DFT results

| formula | space group | case | theory | remark | result |
|---|---|---|---|---|---|
| TaNbInC | P-6m2 | - | r²SCAN+SOC | - | mean density of states in a window of roughly ±0.2 eV centred on E_F 0.411 states/eV per atom |
| Pt2Cu13 | P-1 | (100) surface, 10.6 Å thick | GGA-PBEsol | - | mean density of states in a window of roughly ±0.2 eV centred on E_F 0.367 states/eV per atom |
| NbPtCu | P-6m2 | (11-20) surface, 8.6 Å film | LDA | - | mean density of states in a window of roughly ±0.2 eV centred on E_F 0.900 states/eV per atom |
| TiTaC | P3m1 | (11-20) surface, 4.6 Å film | r²SCAN | - | mean density of states in a window of roughly ±0.2 eV centred on E_F 0.769 states/eV per atom |
| CaYS2 | - | thin (110)-oriented layer, approximately 11 Å thick, {100} in cubic notation | AM05 | - | mean density of states in a window of roughly ±0.2 eV centred on E_F 0.271 states/eV per atom |
| RhCo2Pt | I-4m2 | (100) surface, 7.4 Å thick | GGA-PBEsol | - | mean density of states in a window of roughly ±0.2 eV centred on E_F 1.424 states/eV per atom; spin polarisation in the vicinity of the Fermi level -42.03 %; maximum local spin moment 1.949 μ_B |
| YSc4Pd5 | P4/mmm | (101) surface, 13.0 Å thick | r²SCAN+SOC | - | mean density of states in a window of roughly ±0.2 eV centred on E_F 0.588 states/eV per atom |
| MgLa2Y | P4mm | (110) surface, 7.8 Å thick | r²SCAN+D3(BJ) | - | mean density of states in a window of roughly ±0.2 eV centred on E_F 1.317 states/eV per atom |
| AgCu2Sn4 | - | thin (10-11)-oriented layer, thickness t ≈ 7 Å (ordered-cell indices) | optB86b-vdW | - | mean density of states in a window of roughly ±0.2 eV centred on E_F 0.418 states/eV per atom |
| RuPtNiAl3 | P4mm | (110) surface, 8.6 Å film | HISS | - | mean density of states in a window of roughly ±0.2 eV centred on E_F 0.181 states/eV per atom |
| KAgInCl6 | C2 | (100) surface, 6.9 Å thick | HSE06 | - | mean density of states in a window of roughly ±0.2 eV centred on E_F 0.590 states/eV per atom |
| TiPo | P6_3/mmc | (10-10) surface, 9.7 Å thick | r²SCAN+SOC | - | mean density of states in a window of roughly ±0.2 eV centred on E_F 0.993 states/eV per atom |
| ScAuIn | - | thin (11-20)-oriented layer, ≈9 Å thick, In → Ga substitution at the outermost In sites | r²SCAN | - | mean density of states in a window of roughly ±0.2 eV centred on E_F 0.897 states/eV per atom |
| VW3Cr4 | P4/mmm | (110) surface, 10.5 Å thick | r²SCAN | - | mean density of states in a window of roughly ±0.2 eV centred on E_F 0.802 states/eV per atom |
| Cu2ZrTe3 | C2/m | (001) surface, 14.3 Å thick | BEEF-vdW | - | mean density of states in a window of roughly ±0.2 eV centred on E_F 0.092 states/eV per atom |
| CaAuZn3 | Cmcm | (110) surface, 5.1 Å thick | r²SCAN | doubtful | mean density of states in a window of roughly ±0.2 eV centred on E_F 0.449 states/eV per atom |
| PtNi6Zn2 | C2/m | (100) surface, 3.8 Å thick | r²SCAN | - | mean density of states in a window of roughly ±0.2 eV centred on E_F 0.813 states/eV per atom; spin polarisation in the vicinity of the Fermi level -57.07 %; maximum local spin moment 0.939 μ_B |
| body-centered cubic vanadium metal | - | (10-11) surface, 10.2 Å thick | HISS | - | mean density of states in a window of roughly ±0.2 eV centred on E_F 1.035 states/eV per atom |
| Ag4Al | I4/m | (110) surface, 9.0 Å thick | TASK | doubtful | mean density of states in a window of roughly ±0.2 eV centred on E_F 0.275 states/eV per atom |
| V2FePt3 | Cmmm | (010) surface, 11.3 Å thick | r²SCAN | not the ground state; doubtful: the run may have ended in a false, metastable or unconverged electronic or spin state | mean density of states in a window of roughly ±0.2 eV centred on E_F 0.864 states/eV per atom; spin polarisation in the vicinity of the Fermi level 13.38 % |
| RbPdF6 | - | thin (11-20)-oriented layer, thickness t ≈ 8 Å (ordered-cell indices) | r²SCAN | doubtful: the average over energy may be far from the value at the Fermi level itself, and can even change the other way | mean density of states in a window of roughly ±0.2 eV centred on E_F 1.602 states/eV per atom |
| ZrNb2Mo2 | - | thin (001)-oriented layer, thickness t ≈ 9 Å (ordered-cell indices) | v2-sregTM | - | mean density of states in a window of roughly ±0.2 eV centred on E_F 1.141 states/eV per atom |
| rock-salt americium monophosphide | - | (001) surface, 14.0 Å thick | PBEsol+SOC | - | mean density of states in a window of roughly ±0.2 eV centred on E_F 2.120 states/eV per atom; maximum local spin moment 5.753 μ_B; maximum absolute m_orb over all atomic sites 1.146 μ_B |
| Sr2Ir | Fm-3m | - | v2-sregTM | - | mean density of states in a window of roughly ±0.2 eV centred on E_F 0.913 states/eV per atom; avg. Fermi velocity v_F 3.448 10⁵ m/s |
| NbAuAl | P-6m2 | - | HSE12s | - | mean density of states in a window of roughly ±0.2 eV centred on E_F 0.497 states/eV per atom; avg. Fermi velocity v_F 3.145 10⁵ m/s |
| Ti2Rh6B | Fm-3m | (111) surface, 18.0 Å film | r²SCAN+rVV10 | - | mean density of states in a window of roughly ±0.2 eV centred on E_F 0.711 states/eV per atom |
| Co4Pt5Ni | P4/mmm | - | r²SCAN | - | mean density of states in a window of roughly ±0.2 eV centred on E_F 0.845 states/eV per atom; spin polarisation in the vicinity of the Fermi level -64.13 %; maximum local spin moment 2.182 μ_B |
| SrZnGa | Imm2 | (100) surface, 6.9 Å film | HSE06 | - | mean density of states in a window of roughly ±0.2 eV centred on E_F 0.601 states/eV per atom |
| WRu2Ga | P4/mmm | (110) surface, 6.3 Å thick | optB88-vdW | - | mean density of states in a window of roughly ±0.2 eV centred on E_F 0.907 states/eV per atom |
| Sr2IrGa2 | C2/m | (010) surface, 8.7 Å thick | HSE06 | - | mean density of states in a window of roughly ±0.2 eV centred on E_F 0.584 states/eV per atom |
| CaRh2GeP | I4mm | (100) surface, 4.0 Å thick | HSE06 | - | mean density of states in a window of roughly ±0.2 eV centred on E_F 0.437 states/eV per atom |
| Ti5Ru4Rh | P4/mmm | - | HSE12 | - | mean density of states in a window of roughly ±0.2 eV centred on E_F 0.254 states/eV per atom |